Ga₂Al₃N₅ [No. 160] by GGA-PBEsol => mean electron mass 0.24 m_e
La₂RhCuSb₄ [No. 115] by SCAN => density of states within about 0.2 eV of the Fermi level 0.556 states/eV per atom